Q: What does r2SCAN meta-GGA give for Y4MgZn (P4/mmm)?
A: The DOS within ~0.2 eV of E_F is 1.242 states/eV per atom.

Task: estimate the PBEsol+SOC result for VMoSe3Te (#156).
Answer: DOS within ~0.2 eV of E_F 0.331 states/eV per atom, largest local magnetic moment (spin contribution) 0.859 Bohr magnetons and maximum magnitude of the site-projected orbital moment 0.008 Bohr magnetons

Q: What does DFT (PBEsol) give for LaNiSi2 (#166) (on the lattice of SrNiSi2)?
A: The DOS within ~0.2 eV of E_F is 0.412 states/eV per atom, the avg. Fermi velocity v_F is 5.442 10⁵ m/s, the polarization-averaged intraband plasma energy is 4.378 eV, the free-carrier plasma energy in the ab plane is 4.661 eV, the Drude plasma energy ħω_p along the c axis is 3.747 eV and the (ρλ)_avg over directions is 14.89 10⁻¹⁶ Ω m².

Task: estimate the HSE06 hybrid DFT result for LaTaNbAu2 (#119).
Answer: DOS within ~0.2 eV of E_F 0.954 states/eV per atom

Q: What does SOGGA11 give for ordered GaAs0.5Sb0.5 (#166)?
A: The DOS within ~0.2 eV of E_F is 0.444 states/eV per atom and the avg. Fermi velocity v_F is 9.546 10⁵ m/s.

Task: estimate the WC result for La2Ag3NiAl2 (#156).
Answer: DOS within ~0.2 eV of E_F 0.772 states/eV per atom

Q: What does HISS give for Ta2TiMoSi4 (#25)?
A: The DOS within ~0.2 eV of E_F is 0.302 states/eV per atom.

Task: estimate the r2SCAN+rVV10 result for LaNiRuSi2 (#119).
Answer: DOS within ~0.2 eV of E_F 0.484 states/eV per atom

Q: What does DFT (PBEsol) give for BaRu2O6 (P-31m) (on the lattice of CaRu2O6)?
A: The DOS within ~0.2 eV of E_F is 0.531 states/eV per atom.

Q: What does HSE06 hybrid DFT give for AgCu2AuSn2 (#107) (+5.4% shear strain between [110] and [001])?
A: The DOS within ~0.2 eV of E_F is 0.270 states/eV per atom, the energy difference ΔE with respect to the unstrained lattice is 1.748 meV atom⁻¹ and the shear stress component is 0.655 GPa.

Q: What does r2SCAN+D3(BJ) give for NbSnS2Se2 (#187) (at 2 GPa)?
A: The DOS within ~0.2 eV of E_F is 0.574 states/eV per atom.

Q: What does HSE06 hybrid DFT give for Ca2AgY (#99) (on the lattice of Ca2MgY)?
A: The DOS within ~0.2 eV of E_F is 0.993 states/eV per atom and the avg. Fermi velocity v_F is 2.978 10⁵ m/s.